1. Na2TiS3 (C2/m): DD-RSH-CAM computed excess of the least direct gap over the band gap by DD-RSH-CAM 0.20 eV